Simulation summary

| compound | case | theory | remark | log10 of the rate constant of the reaction from the adsorbed state in s⁻¹ (250 °C) |
|---|---|---|---|---|
| clean W(110) | reaction [C4H9S]* + Ta(NtBu)(NMe2)3 → NMe2* + [C4H9S]Ta(NtBu)(NMe2)2 (Ta(NtBu)(NMe2)3 = (tert-butylimido)tris(dimethylamido)tantalum) at a full inhibitor layer of butanethiol (bound by BuSH → C4H9S* + ½ H2; 6.1 per nm²), 1.48 nm² cell, gas at 10 Pa | transition-state theory on optB88-vdW//r²SCAN+rVV10 | not checked against measurements; an inhibitor lifts off the surface, over an unknown barrier; from a constrained structure, not a true saddle; with estimated vibrations | -78.9 |
| methylated amorphous SiO2 (a model of SiOCH), with 2.8 Si-CH3 and 1.4 OH per nm², carrying the product of O-H* + Mo(PhEt)2 → O-Mo(PhEt)(PhEt·H)* | reaction Mo(PhEt)(PhEt·H)* + H2 → MoH(PhEt)(PhEt·H)* + H* (with that H on an atom that held the fragment), 1.45 nm² cell, gas at 10 Pa | transition-state theory on optB88-vdW//r²SCAN+rVV10 | not checked against measurements; a lower path may exist; one patch of a glass that a learned potential made; the precursor's own reaction is doubtful; the slab may have a lower form; with estimated vibrations | -0.7 |
| non-crystalline HfO2 with 6.7 surface OH groups per square nanometer | reaction SiMe2(nOct)(NMe2) → SiMe2(nOct)* + NMe2* (SiMe2(nOct)(NMe2) = (dimethylamino)dimethyl(octyl)silane), 2.39 nm² cell, gas at 10 Pa | transition-state theory on ωB97M-V//r²SCAN+rVV10 | r2SCAN+rVV10 missed its lab check on sticking probabilities; includes a rearrangement of the surface; one patch of a glass that a learned potential made; with estimated vibrations | -4.6 |